We ran transition-state theory on optB88-vdW//r2SCAN+rVV10 (no better than guessing on published processes) on the initial uptake of (2,4-dimethylpentadienyl)(ethylcyclopentadienyl)ruthenium after the inhibitor 3-hexyne (100 Pa; a layer with a one-molecule gap in each cell wherever it stays) on bare ruthenium(0001) versus amorphous SiO2, OH coverage 4.1 nm⁻² (precursor pressure at the surface 10 Pa) (remark: r2SCAN+rVV10 missed its lab check on sticking probabilities; first steps on ideal surfaces, not a film's selectivity; one patch of a glass that a learned potential made; the limits are for a further step that takes 1 s or no time; the slab has a lower form; this approach missed its lab check on selectivity; uptake on Ru(0001) is rough; uptake on SiO2 is rough) and found that its lower bound on the uptake rate on Ru(0001) relative to that on SiO2 at 150 °C, as log10 is -13.0 and its upper limit of log10 of the uptake rate on Ru(0001) over that on SiO2 at 150 °C is -8.8.